DFT results

CeRh₂As (Pnma) by r2SCAN meta-GGA → ρ_calc 9.73 g/cm3, energy relative to the most stable decomposition products 56 meV atom⁻¹, E_coh 5.37 eV/atom, electronic DOS g(EF) 0.97 per eV per atom